Computed values

rock-salt plutonium monoantimonide was studied in optB88-vdW, where its density of states within about 0.4 eV of the Fermi level equals 3.090 states/eV per atom, its spin polarisation near the Fermi level equals 95.10 % and its largest spin moment on one atom equals 5.010 μB. Measurements on PuSb (Fm-3m) find an ordered moment of 0.75 μB (NaCl type, for Pu, ferromagnetic phase).
Pb incorporated on the Al sublattice (site 4 of 5) in tetragonal La<sub>2</sub>AgAl<sub>7</sub> in P4mm, #99 (1-in-28 replacement) was studied in HSE06, where its substitution energy equals 1.09 eV.